gas-phase dissociation TiCp → Ti + Cp by PBE0-D3(BJ)//ωB97X-D3(BJ) (remark: not checked against measurements; a ground state's spin is unsure) → bond dissociation energy (BDE) at 0 K 3.79 eV